Computed values

clean molybdenum (110) surface, reaction InCp → C5H4In* + H* (by C-H scission; InCp = (cyclopentadienyl)indium), cell footprint 1.12 nm², gas pressure set to 10 Pa | transition-state theory on r²SCAN+rVV10 (remark: this method missed its lab check on sticking probabilities; a higher saddle may lie on the way; the adsorbed molecule has a nearly broken bond; with estimated vibrations) | Arrhenius activation energy Ea with the adsorbed state as initial state, T = 250 °C: 0.22 eV | lg(A/s⁻¹) for the forward reaction of the adsorbed reactant, T = 250 °C: 13.1 | log10(k/s⁻¹) from the adsorbed state at 250 °C: 11.0
Ta(CH₃)₃(ads) → Ta(CH₃)₂(ads) + CH₃(ads) on TaSi₂(101̄2) with Si termination | harmonic transition-state theory on rev-vdW-DF2 (remark: this method missed its lab check on barriers) | 300 °C reverse rate constant per site at unit coverages, log10(k/s⁻¹): 4.8
the gas-phase reaction cyclo[C(CCH)CHCHCHCHCH] → cyclo[C(CCH)CHCCCHCH] + H2 | ωB97M-V//PBE0-D3(BJ) (remark: not checked against measurements) | ΔrH(298 K): 404.9 kJ mol⁻¹
gaseous Co(CO)4, name: tetracarbonylcobalt | B2GP-PLYP-D3(BJ)//ωB97X-D3(BJ) (remark: not checked against measurements; the double hybrid and the other functionals disagree; spin-contaminated) | EA (vertical): 6.02 eV | electron affinity E(optimized neutral) − E(optimized anion): 6.33 eV | first VDE of the corresponding monoanion: 6.25 eV
amorphous InGaZnO_x (In/Ga/Zn molar ratio 5/1/6), O atom (bonded to 2 In and 2 Zn; 3.47 Å from the defect) at an O vacancy holding two H (charge +2; as one H on metal and a hydroxyl; the missing O was bonded to 1 In, 1 Ga and 1 Zn; nearest metals Zn at 1.7 Å, Ga at 2.0 Å, In at 2.8 Å, Zn at 3.3 Å and Zn at 3.3 Å) | DFT-r2SCAN (remark: such values missed their lab check; a learned potential made the glass) | ¹⁷O quadrupolar coupling constant C_Q: 2.62 MHz | electric field gradient asymmetry parameter: 0.62
bare NiAl(110) surface, C atom (bonded to 3 H and C; one of 2 alike) of intact adsorbed HNEt2, adsorbed at an areal density of 1.08/nm² | r²SCAN ΔSCF on r²SCAN+rVV10 geometries (remark: not checked against measurements) | initial-state part of the C 1s shift (relative to C bonded to 3 H and C in gaseous HNEt2, after adding the adsorbate-free surface's work function): 1.36 eV
InGaZnO₄ in the R3m structure with 25% Ta occupancy of the Ga positions (dopant density 3.1×10²¹ cm⁻³), layered Ga/Zn ordering, periodically repeated neutral impurities, r2SCAN lattice of the pure host crystal, spin-orbit coupling not included | LAK on r²SCAN geometries (remark: not checked against measurements; dopant states pin the Fermi level, so the carrier count is an estimate) | conduction electron group velocity as a fraction of the undoped band's at the filling level for one electron per dopant atom, corrected for folding by the dopant superlattice: 0.96 | spectral weight of the unfolded conduction band at the level corresponding to one electron per dopant: 85 % | Ta-projected weight of the conduction band at the EF expected for one electron per dopant: 7.8 % | site-projected conduction-band weight (replaced atom, before doping, at the level reached with one electron per dopant): 4.5 %
the gas-phase dissociation GeFBr → GeF + Br | CCSD(T)//ωB97X-D3(BJ) (remark: not checked against measurements) | bond dissociation energy at 0 K: 3.56 eV
W (Im3̄m, No. 229), H interstitial at the 1/2⟨111⟩ screw dislocation, Burgers vector b = 1/2⟨111⟩, ξ = ⟨111⟩, linear defect density of 1 per 8.2 Å | DFT-PBEsol | distance between H and its closest neighboring atom at the core: 1.95 Å | Löwdin charge on H at the dislocation core: -0.11 e | separation between the most favourable binding site and the centre of the dislocation core: 2.1 Å | excess Voronoi volume of its most stable site in the clean dislocation core: 2.4 %
bare cubic TaN(100), distorted, reaction MoF6 → MoF5* + F*, 1.54 nm² supercell | RPBE//r²SCAN+rVV10 (remark: r2SCAN+rVV10 missed its lab check on barriers; a lower path may exist; a structure isn't fully relaxed; its electronic state is in doubt; the ideal slab's distortion is peculiar to this cell) | transition-state energy relative to the adsorbed state: 0.16 eV | saddle-point energy relative to the isolated reactants: -3.04 eV
electron-impact fragmentation of IrBr(CO)₃ gas into the cation Ir(CO)₃⁺ and the atomic anion Br⁻ | B2GP-PLYP-D3(BJ)//ωB97X-D3(BJ) (remark: not checked against measurements) | thermochemical threshold at 0 K: 8.06 eV
α-quartz SiO₂ (P3₂21, No. 154), Si monovacancy (V_Si), charge -1, spin 1/2, about C1 symmetry, nucleus: O with 1 O at 1.44 Å and 1 Si at 1.74 Å, part of the defect, 2.92 Å from the atom with the most spin | DFT-HSE06 (remark: this charge is never the stable one) | ¹⁷O principal hyperfine coupling constant (smallest in magnitude): 0.42 MHz | ¹⁷O principal hyperfine coupling constant (middle by magnitude): 1.28 MHz | ¹⁷O A-tensor eigenvalue of largest magnitude: -5.30 MHz | core-polarisation term of the isotropic ¹⁷O HFCC: 0.97 MHz
a-SiCN:H with 39 at.% H (modeled as Si₃₆N₂₂C₂₈H₅₄), reaction Si-H + HCl → Si-Cl + H2 of one molecule with one Si-H bond, average of 3 typical bonds | rev-vdW-DF2 on r²SCAN+rVV10 geometries (remark: barely checked against measurements; the glass is a bond-switching model; probably about 0.2 eV too low, to judge by coupled cluster on molecules) | E(TS) − E(free molecule) − E(empty glass): 1.00 eV | activation barrier ΔE‡ referenced to the molecule's most stable precursor state at the bond: 1.43 eV
clean m-HfO₂(1̄11), F atom (in F3Si; bonded to Si; one of 2 alike) of reacted SiF4 (split into F3Si (on Hf and O) and F (on Hf)), adsorbed at an areal density of 0.76/nm² | HSE06 ΔSCF on r²SCAN+rVV10 geometries (remark: not checked against measurements; other products may be lower) | F 1s core-electron binding energy shift (ΔCEBE) relative to F bound to Si in an isolated SiF₄ molecule: -1.85 eV
the gas-phase dissociation SnFCl3 → SnFCl2 + Cl | ωB97M-V//ωB97X-D3(BJ) (remark: not checked against measurements) | bond dissociation energy at 0 K: 3.56 eV
hydroxylated α-Al₂O₃(0001) (15.3 bridging OH/nm²), band of the antisymmetric Hf-Cl stretch of Cl bonded to Hf (one mode per cell) at the reacting site before the step O-H* + O-HfCl3* → (O)2HfCl2* + HCl (earlier: HfCl4 binds at O-H and loses Cl as HCl), cell area 1.4 nm² | DFT-PBEsol (remark: not checked against measurements; less sure, as it couples to atoms that were held; rough, from few k-points) | integrated IR absorption intensity per cell, summed over both in-plane polarisations: 75 km/mol